Relaxed structures from a DFT study of these cases:
- a 2-atom Nb cluster on bare α-Al2O3(0001)
- a single Nb adatom on bare α-Al2O3(0001)
- a 3-atom Nb cluster on bare α-Al2O3(0001)
- a 4-atom Nb cluster on bare α-Al2O3(0001)
- a 5-atom Nb cluster on bare α-Al2O3(0001)
- a 6-atom Nb cluster on bare α-Al2O3(0001)

They can include metastable forms and reference structures, such as a clean host or a free molecule. Learned potentials proposed many of the starting structures, and made any amorphous part.

A slab (Al56Nb5O84, net moment 1 μB), relaxed in r2SCAN+rVV10 with the first 35 atoms held:
145
Lattice="12.5758 0 0 -6.2879 10.891 0 0 0 25.3" pbc="T T F"
Al 0.001 0 2
Al 8.085 1.556 2
Al 3.594 3.112 2
Al -0.897 4.668 2
Al 7.187 6.224 2
Al 2.696 7.78 2
Al -1.796 9.336 2
O 11.002 0.59 2.137
O 1.299 1.069 2.137
O 3.871 1.453 2.137
O 6.511 2.146 2.137
O 9.383 2.625 2.137
O -0.621 3.009 2.137
O 2.019 3.702 2.137
O 4.892 4.181 2.137
O 7.464 4.565 2.137
O -2.472 5.258 2.137
O 0.401 5.737 2.137
O 2.972 6.121 2.137
O 5.612 6.814 2.137
O -4.091 7.293 2.137
O -1.519 7.677 2.137
O 1.121 8.369 2.137
O 3.994 8.848 2.137
O 6.565 9.233 2.137
O -3.37 9.925 2.137
O -0.498 10.404 2.137
O 2.074 10.789 2.137
Al 5.39 1.038 3.002
Al 0.899 2.593 3.002
Al 8.984 4.149 3.002
Al 4.492 5.705 3.002
Al 0.001 7.261 3.002
Al -4.49 8.817 3.002
Al 3.594 10.373 3.002
Al 2.695 0.517 3.283
Al 10.78 2.071 3.287
Al 6.29 3.632 3.283
Al 1.797 5.181 3.275
Al -2.698 6.744 3.286
Al 5.395 8.299 3.285
Al 0.899 9.86 3.283
O 4.274 0.065 4.278
O 6.791 0.557 4.278
O 9.59 0.934 4.289
O -0.218 1.618 4.288
O 2.292 2.114 4.259
O 5.107 2.487 4.266
O 7.875 3.176 4.286
O 10.377 3.666 4.281
O 0.602 4.057 4.283
O 3.378 4.737 4.26
O 5.903 5.231 4.285
O 8.695 5.601 4.288
O -1.115 6.279 4.283
O 1.398 6.798 4.28
O 4.219 7.159 4.275
O 6.98 7.844 4.282
O -3.072 8.336 4.3
O -0.291 8.708 4.286
O 2.465 9.389 4.297
O 4.992 9.895 4.287
O -4.775 10.261 4.282
Al 3.592 3.107 5.117
Al 8.076 1.551 5.182
Al -0.92 4.648 5.182
Al 7.193 6.238 5.192
Al 2.724 7.774 5.168
Al -1.791 9.361 5.197
Al -6.281 10.883 5.188
Al -0.011 7.266 5.505
Al 5.386 1.037 5.618
Al 0.887 2.575 5.61
Al 8.98 4.147 5.582
Al 4.511 5.711 5.604
Al -4.483 8.812 5.597
Al 3.593 10.381 5.601
O 3.851 1.677 6.441
O 6.702 2.049 6.448
O 2.206 3.597 6.407
O 4.703 4.07 6.423
O 2.963 6.352 6.414
O 8.365 0.108 6.482
O 11.182 0.486 6.483
O 1.129 0.956 6.463
O 9.194 2.558 6.529
O -0.609 3.249 6.477
O 7.466 4.763 6.502
O -2.312 5.131 6.488
O 0.223 5.682 6.487
O 5.808 6.691 6.482
O 8.303 7.193 6.493
O -1.447 7.842 6.542
O 3.786 8.748 6.47
O 6.585 9.431 6.498
O -3.182 9.809 6.49
O -0.694 10.301 6.459
O 1.205 8.194 6.591
Al 1.827 5.175 7.289
Al 6.262 3.621 7.379
Al 2.709 0.54 7.463
Al 10.813 2.074 7.509
Al -2.712 6.73 7.517
Al 5.388 8.287 7.492
Al 0.874 9.897 7.528
Al 3.581 3.126 7.657
Al 0.021 0.036 7.777
Al 8.063 1.556 7.776
Al -0.871 4.644 7.791
Al 7.128 6.195 7.803
Al 2.729 7.761 7.788
Al -1.8 9.4 7.814
Al -0.015 7.313 8.195
O 5.113 2.65 8.531
O 3.211 4.718 8.483
O 4.108 0.049 8.635
O 6.94 0.469 8.607
O 9.601 1.146 8.634
O -0.356 1.566 8.607
O 2.451 2.061 8.618
O 0.71 4.218 8.605
O 8.677 5.79 8.638
O -1.264 6.192 8.584
O 1.546 6.625 8.63
O 4.241 7.33 8.582
O -2.926 8.242 8.623
O -0.283 8.947 8.63
O 2.31 9.299 8.623
O 5.175 9.797 8.621
O -4.744 10.492 8.642
O 7.641 3.095 8.674
O -1.993 3.558 8.66
Al 8.995 4.132 8.681
O 5.974 5.051 8.676
O 6.779 7.733 8.654
Al -4.505 8.818 8.766
Al 3.598 10.378 8.806
Al 5.445 0.971 9.31
Al 4.484 5.791 9.345
Al 0.847 2.574 9.352
Nb 2.034 5.033 10.231
Nb 5.566 3.433 10.465
Nb 3.26 2.057 10.656
Nb 3.986 4.504 11.87
Nb 1.693 3.126 12.011

A slab (Al56Nb5O84, net moment 1 μB), relaxed in r2SCAN+rVV10 with the first 35 atoms held:
145
Lattice="12.5758 0 0 -6.2879 10.891 0 0 0 25.3" pbc="T T F"
Al 0.001 0 2
Al 8.085 1.556 2
Al 3.594 3.112 2
Al -0.897 4.668 2
Al 7.187 6.224 2
Al 2.696 7.78 2
Al -1.796 9.336 2
O 11.002 0.59 2.137
O 1.299 1.069 2.137
O 3.871 1.453 2.137
O 6.511 2.146 2.137
O 9.383 2.625 2.137
O -0.621 3.009 2.137
O 2.019 3.702 2.137
O 4.892 4.181 2.137
O 7.464 4.565 2.137
O -2.472 5.258 2.137
O 0.401 5.737 2.137
O 2.972 6.121 2.137
O 5.612 6.814 2.137
O -4.091 7.293 2.137
O -1.519 7.677 2.137
O 1.121 8.369 2.137
O 3.994 8.848 2.137
O 6.565 9.233 2.137
O -3.37 9.925 2.137
O -0.498 10.404 2.137
O 2.074 10.789 2.137
Al 5.39 1.038 3.002
Al 0.899 2.593 3.002
Al 8.984 4.149 3.002
Al 4.492 5.705 3.002
Al 0.001 7.261 3.002
Al -4.49 8.817 3.002
Al 3.594 10.373 3.002
Al 2.697 0.518 3.286
Al 10.781 2.076 3.28
Al 6.287 3.631 3.28
Al 1.798 5.186 3.287
Al -2.694 6.743 3.283
Al 5.389 8.3 3.284
Al 0.899 9.852 3.281
O 4.275 0.065 4.287
O 6.784 0.56 4.266
O 9.6 0.93 4.265
O -0.208 1.621 4.284
O 2.298 2.115 4.288
O 5.099 2.493 4.287
O 7.869 3.18 4.263
O 10.391 3.674 4.281
O 0.611 4.045 4.291
O 3.377 4.725 4.29
O 5.887 5.231 4.28
O 8.701 5.604 4.28
O -1.11 6.288 4.282
O 1.405 6.78 4.287
O 4.203 7.151 4.28
O 6.968 7.844 4.281
O -3.087 8.343 4.282
O -0.286 8.708 4.281
O 2.478 9.394 4.279
O 4.995 9.892 4.28
O -4.779 10.275 4.288
Al 8.086 1.555 5.113
Al 12.57 -0.001 5.177
Al 3.589 3.104 5.188
Al -0.899 4.677 5.183
Al 7.188 6.226 5.168
Al 2.702 7.779 5.179
Al -1.791 9.336 5.176
Al 5.386 1.033 5.61
Al 0.906 2.596 5.582
Al 8.986 4.16 5.601
Al 4.486 5.708 5.577
Al 0.004 7.252 5.582
Al -4.49 8.822 5.587
Al 3.593 10.363 5.607
O 8.343 0.115 6.428
O 11.195 0.488 6.446
O 6.698 2.051 6.444
O 9.197 2.514 6.421
O 7.454 4.785 6.437
O 1.108 1.005 6.527
O 3.886 1.677 6.492
O -0.612 3.206 6.495
O 2.19 3.581 6.498
O 4.711 4.085 6.495
O -2.279 5.132 6.476
O 0.214 5.64 6.492
O 2.99 6.317 6.495
O 5.769 6.691 6.499
O 8.297 7.202 6.464
O -1.494 7.875 6.495
O 1.294 8.252 6.481
O 3.801 8.736 6.462
O 6.576 9.447 6.477
O -3.192 9.817 6.479
O -0.672 10.295 6.464
Al 10.766 2.065 7.378
Al 6.302 3.641 7.385
Al 0.913 9.853 7.426
Al 2.712 0.517 7.494
Al 1.794 5.177 7.489
Al -2.699 6.732 7.471
Al 5.377 8.313 7.481
Al 8.088 1.565 7.636
Al 7.198 6.215 7.75
Al 3.637 3.085 7.793
Al -0.938 4.638 7.787
Al 2.696 7.808 7.77
Al -1.782 9.351 7.761
Al 6.261 10.884 7.773
O 9.617 1.081 8.501
O 7.736 3.141 8.544
O 6.953 0.478 8.596
O 0.604 4.229 8.626
O 3.211 4.62 8.632
O 6.075 5.087 8.633
O 8.715 5.804 8.565
O -1.309 6.17 8.645
O 1.575 6.676 8.622
O 4.208 7.379 8.64
O 6.788 7.742 8.616
O -2.909 8.233 8.617
O -0.255 8.933 8.637
O 2.303 9.359 8.608
O 5.142 9.781 8.599
O -4.778 10.476 8.627
O -2.183 10.866 8.612
O -0.449 1.524 8.684
O 2.497 1.998 8.657
Al 0.904 2.567 8.699
O 5.202 2.663 8.679
O 10.48 3.494 8.653
Al 4.496 5.717 8.692
Al -0.011 7.254 8.719
Al -4.489 8.814 8.763
Al 5.329 0.988 9.232
Al 3.63 10.305 9.219
Al 9.015 4.267 9.25
Nb 9.795 1.849 10.525
Nb 6.961 2.795 10.492
Nb 7.684 0.423 10.673
Nb 8.759 3.942 12.03
Nb 8.309 1.828 12.792

A slab (Al56Nb5O84, net moment 1 μB), relaxed in r2SCAN+rVV10 with the first 35 atoms held:
145
Lattice="12.5758 0 0 -6.2879 10.891 0 0 0 25.3" pbc="T T F"
Al 0.001 0 2
Al 8.085 1.556 2
Al 3.594 3.112 2
Al -0.897 4.668 2
Al 7.187 6.224 2
Al 2.696 7.78 2
Al -1.796 9.336 2
O 11.002 0.59 2.137
O 1.299 1.069 2.137
O 3.871 1.453 2.137
O 6.511 2.146 2.137
O 9.383 2.625 2.137
O -0.621 3.009 2.137
O 2.019 3.702 2.137
O 4.892 4.181 2.137
O 7.464 4.565 2.137
O -2.472 5.258 2.137
O 0.401 5.737 2.137
O 2.972 6.121 2.137
O 5.612 6.814 2.137
O -4.091 7.293 2.137
O -1.519 7.677 2.137
O 1.121 8.369 2.137
O 3.994 8.848 2.137
O 6.565 9.233 2.137
O -3.37 9.925 2.137
O -0.498 10.404 2.137
O 2.074 10.789 2.137
Al 5.39 1.038 3.002
Al 0.899 2.593 3.002
Al 8.984 4.149 3.002
Al 4.492 5.705 3.002
Al 0.001 7.261 3.002
Al -4.49 8.817 3.002
Al 3.594 10.373 3.002
Al 2.697 0.518 3.286
Al 10.781 2.076 3.28
Al 6.286 3.631 3.279
Al 1.798 5.187 3.287
Al -2.694 6.743 3.283
Al 5.389 8.3 3.284
Al 0.899 9.852 3.281
O 4.275 0.064 4.288
O 6.784 0.559 4.263
O 9.599 0.929 4.263
O -0.207 1.622 4.284
O 2.298 2.115 4.288
O 5.099 2.493 4.285
O 7.868 3.181 4.261
O 10.392 3.676 4.28
O 0.611 4.046 4.291
O 3.377 4.724 4.29
O 5.887 5.232 4.28
O 8.702 5.605 4.28
O -1.11 6.288 4.283
O 1.405 6.78 4.287
O 4.203 7.15 4.28
O 6.969 7.844 4.282
O -3.087 8.343 4.284
O -0.286 8.708 4.282
O 2.478 9.392 4.279
O 4.995 9.891 4.279
O -4.778 10.276 4.29
Al 8.085 1.555 5.108
Al 3.589 3.104 5.188
Al -0.898 4.679 5.183
Al 7.187 6.228 5.168
Al 2.701 7.778 5.181
Al -1.79 9.335 5.179
Al 6.282 10.889 5.177
Al 5.384 1.03 5.612
Al 0.908 2.596 5.58
Al 8.986 4.162 5.598
Al 4.485 5.71 5.577
Al 0.005 7.254 5.583
Al -4.489 8.824 5.588
Al 3.591 10.36 5.607
O 8.338 0.113 6.425
O 11.199 0.486 6.437
O 6.696 2.047 6.438
O 9.199 2.515 6.408
O 7.455 4.788 6.435
O 1.107 1.011 6.535
O 3.885 1.679 6.49
O -0.613 3.206 6.495
O 2.19 3.581 6.498
O 4.713 4.086 6.493
O -2.281 5.13 6.483
O 0.213 5.64 6.493
O 2.99 6.316 6.495
O 5.769 6.691 6.503
O 8.299 7.203 6.467
O -1.493 7.875 6.498
O 1.294 8.252 6.484
O 3.802 8.734 6.46
O 6.578 9.447 6.479
O -3.191 9.818 6.48
O -0.669 10.296 6.469
Al 10.764 2.062 7.354
Al 6.303 3.637 7.371
Al 0.916 9.855 7.439
Al 2.715 0.518 7.498
Al 1.797 5.178 7.49
Al -2.697 6.737 7.475
Al 5.375 8.316 7.486
Al 8.086 1.56 7.628
Al 3.64 3.082 7.795
Al -0.936 4.64 7.787
Al 7.198 6.217 7.751
Al 2.699 7.811 7.773
Al -1.779 9.357 7.765
Al 6.256 10.883 7.777
O 9.627 1.081 8.464
O 7.749 3.146 8.509
O 6.963 0.489 8.623
O 0.604 4.227 8.625
O 3.214 4.619 8.631
O 6.081 5.082 8.637
O 8.715 5.812 8.578
O -1.307 6.17 8.648
O 1.576 6.675 8.623
O 4.21 7.375 8.641
O 6.789 7.744 8.619
O -2.907 8.237 8.618
O -0.254 8.935 8.642
O 2.31 9.361 8.606
O 5.133 9.784 8.598
O -4.779 10.479 8.63
O -2.178 10.872 8.61
O -0.457 1.527 8.689
O 2.5 1.999 8.659
Al 0.905 2.563 8.688
O 5.203 2.661 8.678
O 10.481 3.49 8.666
Al 4.5 5.714 8.692
Al -0.008 7.256 8.719
Al -4.489 8.817 8.763
Al 9.008 4.27 9.246
Al 3.625 10.319 9.242
Al 5.319 0.987 9.282
Nb 9.845 1.905 10.442
Nb 6.936 2.835 10.435
Nb 7.679 0.461 10.693
Nb 8.526 4.057 12.047
Nb 8.374 1.943 12.725

A slab (Al56Nb5O84, net moment 1 μB), relaxed in PBEsol with the first 35 atoms held:
145
Lattice="12.5758 0 0 -6.2879 10.891 0 0 0 25.3" pbc="T T F"
Al 0.001 0 2
Al 8.085 1.556 2
Al 3.594 3.112 2
Al -0.897 4.668 2
Al 7.187 6.224 2
Al 2.696 7.78 2
Al -1.796 9.336 2
O 11.002 0.59 2.137
O 1.299 1.069 2.137
O 3.871 1.453 2.137
O 6.511 2.146 2.137
O 9.383 2.625 2.137
O -0.621 3.009 2.137
O 2.019 3.702 2.137
O 4.892 4.181 2.137
O 7.464 4.565 2.137
O -2.472 5.258 2.137
O 0.401 5.737 2.137
O 2.972 6.121 2.137
O 5.612 6.814 2.137
O -4.091 7.293 2.137
O -1.519 7.677 2.137
O 1.121 8.369 2.137
O 3.994 8.848 2.137
O 6.565 9.233 2.137
O -3.37 9.925 2.137
O -0.498 10.404 2.137
O 2.074 10.789 2.137
Al 5.39 1.038 3.002
Al 0.899 2.593 3.002
Al 8.984 4.149 3.002
Al 4.492 5.705 3.002
Al 0.001 7.261 3.002
Al -4.49 8.817 3.002
Al 3.594 10.373 3.002
Al 2.695 0.517 3.295
Al 10.781 2.072 3.298
Al 6.29 3.632 3.295
Al 1.797 5.182 3.287
Al -2.698 6.744 3.298
Al 5.395 8.299 3.296
Al 0.898 9.86 3.294
O 4.273 0.064 4.288
O 6.79 0.553 4.287
O 9.592 0.937 4.301
O -0.22 1.621 4.297
O 2.29 2.112 4.267
O 5.11 2.486 4.274
O 7.874 3.178 4.296
O 10.376 3.665 4.291
O 0.603 4.058 4.293
O 3.377 4.74 4.27
O 5.904 5.229 4.295
O 8.697 5.602 4.3
O -1.117 6.278 4.294
O 1.398 6.796 4.288
O 4.222 7.16 4.284
O 6.979 7.846 4.291
O -3.072 8.333 4.31
O -0.289 8.708 4.294
O 2.463 9.392 4.305
O 4.992 9.895 4.297
O -4.772 10.261 4.292
Al 3.593 3.106 5.128
Al 8.073 1.551 5.195
Al -0.92 4.647 5.198
Al 7.191 6.24 5.208
Al 2.724 7.775 5.179
Al -1.79 9.358 5.212
Al -6.279 10.885 5.201
Al -0.011 7.265 5.517
Al 5.384 1.034 5.634
Al 0.888 2.576 5.625
Al 8.978 4.148 5.591
Al 4.51 5.71 5.618
Al -4.481 8.811 5.608
Al 3.594 10.383 5.613
O 2.207 3.599 6.422
O 4.704 4.065 6.436
O 2.962 6.356 6.429
O 8.367 0.107 6.503
O 11.183 0.488 6.504
O 1.131 0.955 6.48
O 3.847 1.675 6.456
O 6.704 2.046 6.461
O -0.607 3.251 6.497
O 7.466 4.761 6.527
O -2.318 5.128 6.513
O 0.221 5.684 6.509
O 5.807 6.689 6.501
O 8.301 7.198 6.516
O 3.787 8.752 6.487
O 6.59 9.429 6.52
O -3.184 9.806 6.513
O -0.692 10.297 6.478
O 9.195 2.568 6.558
O -1.448 7.839 6.56
O 1.205 8.191 6.611
Al 1.828 5.177 7.312
Al 6.259 3.615 7.401
Al 2.714 0.54 7.491
Al 10.817 2.077 7.54
Al -2.715 6.728 7.548
Al 5.388 8.291 7.512
Al 0.873 9.893 7.554
Al 3.579 3.126 7.68
Al 0.026 0.043 7.804
Al 8.056 1.553 7.804
Al -0.866 4.641 7.824
Al 7.117 6.187 7.838
Al 2.727 7.758 7.812
Al -1.797 9.396 7.843
Al -0.016 7.307 8.206
O 5.116 2.635 8.541
O 3.221 4.728 8.502
O 6.945 0.459 8.644
O -0.356 1.569 8.643
Al 8.993 4.125 8.625
O 0.722 4.22 8.64
O -1.269 6.189 8.619
O 4.244 7.349 8.608
O 5.187 9.796 8.65
O 4.106 0.044 8.672
O 9.601 1.156 8.665
O 2.454 2.061 8.651
O 7.625 3.092 8.701
O -1.985 3.553 8.697
O 5.954 5.037 8.722
O 8.671 5.793 8.669
O 1.549 6.616 8.667
O 6.764 7.725 8.691
O -2.918 8.234 8.656
Al -4.508 8.815 8.726
O -0.28 8.944 8.667
O 2.301 9.294 8.653
O -4.738 10.502 8.674
Al 3.599 10.377 8.787
Al 5.451 0.955 9.368
Al 0.844 2.575 9.411
Al 4.49 5.837 9.426
Nb 2.073 5.016 10.23
Nb 5.502 3.425 10.451
Nb 3.265 2.053 10.667
Nb 3.961 4.48 11.871
Nb 1.703 3.136 12.018

A slab (Al56Nb5O84, net moment 1 μB), relaxed in rev-vdW-DF2 with the first 35 atoms held:
145
Lattice="12.5758 0 0 -6.2879 10.891 0 0 0 25.3" pbc="T T F"
Al 0.001 0 2
Al 8.085 1.556 2
Al 3.594 3.112 2
Al -0.897 4.668 2
Al 7.187 6.224 2
Al 2.696 7.78 2
Al -1.796 9.336 2
O 11.002 0.59 2.137
O 1.299 1.069 2.137
O 3.871 1.453 2.137
O 6.511 2.146 2.137
O 9.383 2.625 2.137
O -0.621 3.009 2.137
O 2.019 3.702 2.137
O 4.892 4.181 2.137
O 7.464 4.565 2.137
O -2.472 5.258 2.137
O 0.401 5.737 2.137
O 2.972 6.121 2.137
O 5.612 6.814 2.137
O -4.091 7.293 2.137
O -1.519 7.677 2.137
O 1.121 8.369 2.137
O 3.994 8.848 2.137
O 6.565 9.233 2.137
O -3.37 9.925 2.137
O -0.498 10.404 2.137
O 2.074 10.789 2.137
Al 5.39 1.038 3.002
Al 0.899 2.593 3.002
Al 8.984 4.149 3.002
Al 4.492 5.705 3.002
Al 0.001 7.261 3.002
Al -4.49 8.817 3.002
Al 3.594 10.373 3.002
Al 2.695 0.517 3.303
Al 10.78 2.072 3.306
Al 6.29 3.632 3.303
Al 1.797 5.182 3.295
Al -2.699 6.744 3.307
Al 5.396 8.299 3.304
Al 0.898 9.86 3.302
O 4.271 0.066 4.296
O 6.791 0.555 4.296
O 9.592 0.935 4.306
O -0.219 1.619 4.307
O 2.292 2.113 4.279
O 5.109 2.488 4.285
O 7.873 3.177 4.306
O 10.377 3.664 4.3
O 0.604 4.059 4.304
O 3.376 4.738 4.28
O 5.903 5.229 4.304
O 8.697 5.602 4.309
O -1.116 6.28 4.304
O 1.399 6.795 4.3
O 4.221 7.16 4.293
O 6.978 7.845 4.301
O -3.072 8.334 4.32
O -0.289 8.71 4.306
O 2.462 9.39 4.314
O 4.993 9.893 4.304
O -4.773 10.262 4.301
Al 3.592 3.107 5.143
Al 8.077 1.551 5.205
Al -0.921 4.65 5.208
Al 7.193 6.237 5.218
Al 2.724 7.775 5.19
Al -1.792 9.36 5.221
Al -6.282 10.884 5.211
Al -0.012 7.267 5.541
Al 5.386 1.037 5.647
Al 0.887 2.576 5.639
Al 8.979 4.146 5.62
Al 4.51 5.711 5.632
Al -4.483 8.811 5.63
Al 3.593 10.383 5.631
O 2.205 3.598 6.447
O 8.364 0.105 6.516
O 11.183 0.489 6.517
O 1.133 0.956 6.503
O 3.85 1.675 6.48
O 6.703 2.05 6.484
O -0.61 3.248 6.517
O 4.704 4.069 6.462
O 7.46 4.763 6.543
O -2.309 5.135 6.524
O 0.225 5.681 6.529
O 2.963 6.352 6.452
O 5.806 6.693 6.521
O 8.303 7.19 6.531
O 3.789 8.749 6.501
O 6.583 9.431 6.534
O -3.183 9.812 6.527
O -0.691 10.3 6.496
O 9.198 2.551 6.563
O -1.456 7.842 6.579
O 1.209 8.199 6.63
Al 1.83 5.175 7.338
Al 6.261 3.619 7.424
Al 2.713 0.54 7.51
Al 10.809 2.074 7.548
Al 5.389 8.293 7.526
Al -2.717 6.726 7.556
Al 0.876 9.897 7.565
Al 3.582 3.126 7.708
Al 0.022 0.038 7.821
Al 8.063 1.557 7.82
Al -0.87 4.642 7.838
Al 2.729 7.765 7.828
Al 7.121 6.188 7.854
Al -1.803 9.397 7.857
Al -0.016 7.309 8.281
O 3.222 4.723 8.544
O 5.117 2.636 8.582
O 4.243 7.35 8.633
O 4.104 0.044 8.698
O 6.948 0.464 8.663
O 9.6 1.151 8.696
O -0.363 1.565 8.663
O 2.452 2.065 8.684
O 7.637 3.091 8.739
O -1.99 3.556 8.726
O 0.713 4.22 8.673
O 8.671 5.794 8.705
O -1.274 6.187 8.651
O 1.554 6.624 8.699
O 6.772 7.728 8.719
O -2.924 8.236 8.685
O -0.285 8.953 8.695
O 2.305 9.297 8.684
O 5.182 9.798 8.681
O -4.744 10.498 8.707
Al 8.994 4.133 8.807
O 5.96 5.043 8.751
Al -4.506 8.816 8.852
Al 3.598 10.378 8.888
Al 5.455 0.941 9.405
Al 0.834 2.571 9.434
Al 4.496 5.84 9.453
Nb 2.068 5.024 10.29
Nb 5.512 3.415 10.511
Nb 3.257 2.051 10.718
Nb 3.963 4.491 11.938
Nb 1.671 3.131 12.078

A slab (Al56Nb5O84, net moment 1 μB), relaxed in PBEsol with the first 35 atoms held:
145
Lattice="12.5758 0 0 -6.2879 10.891 0 0 0 25.3" pbc="T T F"
Al 0.001 0 2
Al 8.085 1.556 2
Al 3.594 3.112 2
Al -0.897 4.668 2
Al 7.187 6.224 2
Al 2.696 7.78 2
Al -1.796 9.336 2
O 11.002 0.59 2.137
O 1.299 1.069 2.137
O 3.871 1.453 2.137
O 6.511 2.146 2.137
O 9.383 2.625 2.137
O -0.621 3.009 2.137
O 2.019 3.702 2.137
O 4.892 4.181 2.137
O 7.464 4.565 2.137
O -2.472 5.258 2.137
O 0.401 5.737 2.137
O 2.972 6.121 2.137
O 5.612 6.814 2.137
O -4.091 7.293 2.137
O -1.519 7.677 2.137
O 1.121 8.369 2.137
O 3.994 8.848 2.137
O 6.565 9.233 2.137
O -3.37 9.925 2.137
O -0.498 10.404 2.137
O 2.074 10.789 2.137
Al 5.39 1.038 3.002
Al 0.899 2.593 3.002
Al 8.984 4.149 3.002
Al 4.492 5.705 3.002
Al 0.001 7.261 3.002
Al -4.49 8.817 3.002
Al 3.594 10.373 3.002
Al 2.697 0.518 3.298
Al 10.781 2.076 3.292
Al 6.286 3.631 3.292
Al 1.798 5.186 3.299
Al -2.694 6.742 3.295
Al 5.389 8.3 3.295
Al 0.9 9.852 3.293
O 4.274 0.066 4.296
O 6.783 0.558 4.274
O 9.601 0.928 4.273
O -0.209 1.623 4.293
O 2.296 2.113 4.297
O 5.101 2.494 4.296
O 7.868 3.183 4.271
O 10.392 3.673 4.291
O 0.611 4.047 4.3
O 3.375 4.724 4.3
O 5.885 5.229 4.288
O 8.703 5.606 4.288
O -1.111 6.29 4.292
O 1.407 6.78 4.296
O 4.205 7.15 4.288
O 6.968 7.845 4.292
O -3.086 8.341 4.293
O -0.283 8.708 4.29
O 2.476 9.394 4.289
O 4.995 9.89 4.289
O -4.777 10.276 4.3
Al 8.085 1.556 5.124
Al 12.569 0 5.191
Al 3.587 3.102 5.203
Al -0.9 4.679 5.198
Al 7.187 6.225 5.182
Al 2.705 7.779 5.193
Al -1.788 9.336 5.19
Al 5.386 1.034 5.625
Al 0.904 2.598 5.591
Al 8.986 4.16 5.615
Al 4.486 5.706 5.588
Al 0.006 7.252 5.591
Al -4.489 8.823 5.599
Al 3.592 10.364 5.622
O 8.339 0.115 6.446
O 9.201 2.511 6.434
O 11.196 0.486 6.462
O 3.886 1.678 6.51
O 6.699 2.052 6.459
O -0.612 3.205 6.516
O 2.185 3.577 6.521
O 4.709 4.085 6.514
O 7.453 4.788 6.451
O -2.279 5.132 6.495
O 0.214 5.646 6.516
O 2.995 6.313 6.519
O 5.764 6.689 6.521
O 8.3 7.204 6.486
O -1.487 7.872 6.519
O 1.293 8.25 6.501
O 3.8 8.735 6.479
O 6.578 9.445 6.498
O -3.192 9.817 6.5
O -0.67 10.295 6.483
O 1.109 1.013 6.553
Al 10.766 2.063 7.404
Al 6.301 3.64 7.407
Al 0.914 9.856 7.45
Al 2.715 0.518 7.522
Al 1.794 5.175 7.52
Al -2.698 6.729 7.5
Al 5.375 8.313 7.509
Al 8.091 1.57 7.66
Al 3.643 3.08 7.824
Al -0.943 4.636 7.817
Al 7.199 6.21 7.777
Al 2.697 7.81 7.797
Al -1.779 9.354 7.787
Al 6.257 10.884 7.8
O 9.621 1.076 8.526
O 6.957 0.489 8.637
O 7.734 3.153 8.553
O 8.718 5.808 8.603
O 6.779 7.737 8.647
O -2.898 8.227 8.648
O 2.296 9.363 8.639
O 5.146 9.776 8.636
O -2.188 10.863 8.647
O -0.458 1.523 8.709
O 2.508 1.991 8.694
Al 0.907 2.564 8.655
O 5.212 2.663 8.716
O 10.478 3.482 8.689
O 0.603 4.236 8.657
O 3.203 4.614 8.665
O 6.077 5.079 8.659
Al 4.493 5.718 8.659
O -1.318 6.166 8.682
O 1.583 6.671 8.655
Al -0.011 7.255 8.679
O 4.208 7.389 8.677
Al -4.489 8.813 8.739
O -0.249 8.945 8.667
O -4.776 10.485 8.658
Al 5.315 0.985 9.301
Al 9.014 4.266 9.299
Al 3.632 10.299 9.271
Nb 9.768 1.856 10.535
Nb 6.992 2.78 10.489
Nb 7.686 0.407 10.663
Nb 8.742 3.948 12.041
Nb 8.331 1.814 12.757
